DFT results

DFT-PBEsol gives Ni3Ag2CuSn2 in Pm a density of states N(E) averaged over approximately E$_{F}$ ± 0.2 eV of 0.527 states/eV per atom.

PBEsol+D3(BJ) gives MgHg2SSe2 in P3m1 a density of states N(E) averaged over approximately E$_{F}$ ± 0.2 eV of 0.384 states/eV per atom.